{"compound": "β-Si3N4(0001) with 6.0 NH2 and 6.0 NH per nm²", "system": "etch step (*N)2(*NH)SiBr + HF(g) → (*N)2(*NH)SiF + HBr(g) (HF replacing Br), 1.50 nm² cell", "method": "r2SCAN+rVV10", "remark": "this method missed its lab check on barriers", "activation energy from the adsorbed state [eV]": 1.50, "barrier height relative to the separated reactants [eV]": 0.74, "transition-state energy relative to the adsorbed products [eV]": 1.72}
{"compound": "alpha-cristobalite SiO2 (101) surface, single silanol coverage 4.9 /nm²", "system": "reaction O-Hf(NEt2)3* + H2S → O-Hf(NEt2)2(SH)* + HNEt2 (co-reactant's ligand exchange; following O-H* + Hf(NEt2)4 → O-Hf(NEt2)3* + HNEt2; the grafted Hf is bonded to one O and one OH of the surface), surface cell area 1.63 nm²", "method": "RPBE//r2SCAN+rVV10", "remark": "r2SCAN+rVV10 missed its lab check on barriers; a higher saddle may lie on the way; a lower path may exist", "activation energy from the adsorbed state [eV]": 0.84, "transition state energy with respect to the isolated reactants [eV]": 0.82, "barrier for the back reaction of the adsorbed products [eV]": 0.80}
{"compound": "Si0.5Ge0.5(100)-(2×1), with one Cl on each dimer atom", "system": "etch step (*Ge)(*Si)(*SiCl)GeCl + Cl2(g) → (*Si)(*SiCl)GeCl2 + *GeCl (Cl2 breaking the Ge-Ge back bond), at the Ge that starts bonded to Cl at 2.16, Si at 2.40, Si at 2.47 and Ge at 2.44 Å, whose 2.44 Å bond breaks, 1.22 nm² cell", "method": "RPBE//r2SCAN+rVV10", "remark": "r2SCAN+rVV10 missed its lab check on barriers; a lower path may exist; one random arrangement of the alloy", "activation energy from the adsorbed state [eV]": 1.90, "barrier height relative to the separated reactants [eV]": 2.01, "energy barrier for the reverse reaction [eV]": 1.95, "Ea,overall (largest value of later-state energy minus earlier-state energy) [eV]": 2.01}
{"compound": "hydroxylated monoclinic HfO2(-111), with 2.3 terminal OH and 2.3 bridging OH per nm²", "system": "reaction O-H* + Hf(NEt2)4 → O-Hf(NEt2)3* + HNEt2 (first ligand exchange), 1.31 nm² cell", "method": "RPBE//r2SCAN+rVV10", "remark": "r2SCAN+rVV10 missed its lab check on barriers; crowded by its periodic images", "activation energy from the adsorbed state [eV]": 0.05, "transition state energy with respect to the isolated reactants [eV]": 1.33, "barrier for the back reaction of the adsorbed products [eV]": 0.43}
{"compound": "clean Si(001)-2×1 with rebonded SB steps", "system": "reaction NH3(g) → NH2* + H* (dissociative adsorption) at two neighbouring rebonded atoms at a step's foot (bare Si and bare Si), 4.73 nm² cell", "method": "r2SCAN+rVV10", "remark": "this method missed its lab check on barriers; its electronic state is in doubt; other bonds change too; the steps were kept buckled, though a level form with spins is lower in some methods", "activation energy from the adsorbed state [eV]": 0.62, "transition state energy with respect to the isolated reactants [eV]": -1.05, "activation energy for the back reaction [eV]": 1.50}
{"compound": "otherwise clean Ge(001)-2×1, strained by −1.5% in its plane", "system": "reaction PH2* → PH* + H* (decomposition of an adsorbed fragment; the group's H moves to a surface Ge atom that is two bonds from its site, and its P atom bonds to a surface Ge atom that is two bonds from its site) at the two atoms of one dimer (Ge-PH2 and Ge-H), 2.48 nm² cell", "method": "RPBE//r2SCAN+rVV10", "remark": "r2SCAN+rVV10 missed its lab check on barriers; a state with two lone dangling bonds may have a lower, spin-polarized form; its electronic state is in doubt; the path was followed in a higher electronic state", "forward activation energy [eV]": 1.36, "activation energy for the back reaction [eV]": 0.60}
{"compound": "clean TiN(100)", "system": "reaction GaMe3 → C3H8Ga* + H* (by C-H scission, with the H going to the surface's N; GaMe3 = trimethylgallium), 1.16 nm² surface unit cell", "method": "RPBE//r2SCAN+rVV10", "remark": "r2SCAN+rVV10 missed its lab check on barriers", "activation barrier from the adsorbed state [eV]": 1.39, "TS energy relative to separated reactants [eV]": 1.50}
{"compound": "otherwise H-terminated 4H-SiC(000-1) with bilayer steps", "system": "reaction SiH2(g) + CH3* → CH2(SiH3)* (insertion in a surface bond) at a surface Si atom at a step's edge, H on an adjacent Si, 2.62 nm² surface cell", "method": "HSE06-D3(BJ)//r2SCAN+rVV10", "remark": "not checked against measurements", "activation energy from the adsorbed state [eV]": 1.04, "activation energy for the back reaction [eV]": 3.05}
{"compound": "BPSG with an atomic ratio B:P:Si = 3:2:14 (modeled as Si28B6P4O75)", "system": "reaction B-O + HCl → B-Cl + H-O of one molecule with one B-O bond, for the bond that gave the lowest TS in the search", "method": "r2SCAN on r2SCAN+rVV10 geometries", "remark": "barely checked against measurements; the glass is a bond-switching model; probably about 0.2 eV too low, to judge by coupled cluster on molecules; the attacked bond doesn't fully break", "Ea (from the molecule's lowest state next to the bond) [eV]": 0.95}